DFT results

When Hf2TaO5N in Pca21, orthorhombic is calculated with HSE06, the energy of formation is -3.05 eV per atom.
We ran r2SCAN+rVV10 on ordered SbTe0.5Se1.5 in P21/m, monoclinic and found that its energy of formation is -0.19 eV per atom.
When Ba2Y2O5 in Ima2, orthorhombic is calculated with r2SCAN, the energy of formation is -3.35 eV per atom.
We ran r2SCAN+D4 on ScGeTe3 in R-3 and found that its energy of formation is -0.78 eV per atom.
When ZrB in R-3m is calculated with r2SCAN+rVV10, the energy of formation is -0.77 eV per atom.
We ran r2SCAN+rVV10 on CsZr4N5 in P-6m2, hexagonal and found that its energy of formation is -1.62 eV per atom.
When Cu2Si2O5 in Ccc2, orthorhombic is calculated with r2SCAN+U+rVV10, the energy of formation is -2.15 eV per atom.
When B4AsP3 in P-43m, cubic is calculated with r2SCAN+rVV10, the energy of formation is -0.39 eV per atom.
When ordered Hg0.5Cd0.5P2 in P21/c, monoclinic is calculated with r2SCAN+rVV10, the energy of formation is -0.08 eV per atom.
When Sc2Zr17Cu6Ga3Si25S4 in Amm2, orthorhombic is calculated with r2SCAN, the energy of formation is -0.82 eV per atom.
We ran HSE06 on Tl2Sr11Zn23O36 in P1 (no spin) and found that its energy of formation is -1.79 eV per atom.
We ran r2SCAN on CaPtSi in P213, cubic and found that its energy of formation is -1.07 eV per atom.